Calculated properties

formula & case & theory & remark & result \\
\hline
clean Cu(110) surface & C atom (in C2H6N; bonded to 3 H and N; one of 2 alike) of the adsorbed product of the step SiMe3(NMe2) → SiMe3* + NMe2*, θ = 0.93 nm⁻² & r2SCAN on r2SCAN+rVV10 geometries & the product may have lower forms & Bader charge on C in the ground state 0.38 e; final-state Bader charge of C, including the core-hole charge -0.75 e; extra electrons in the adsorbate's Bader volumes with the core hole relative to the ground state (overestimate of charge transfer) 0.53 \\
unterminated 4H-SiC(11$\bar{2}$0) surface & C atom (bonded to 3 H and N; one of 8 alike) of intact adsorbed Hf(NMe2)4, θ = 0.93 nm⁻² & r2SCAN on r2SCAN+rVV10 geometries & partly dissociated, with a bond stretched by over 18% & Bader charge on C in the ground state 0.32 e; final-state Bader charge of C, including the core-hole charge -0.81 e; extra electrons in the adsorbate's Bader volumes with the core hole relative to the ground state (overestimate of charge transfer) 0.22; highest minus lowest initial-state C 1s core-level shift (CLS) among like atoms 0.79 eV \\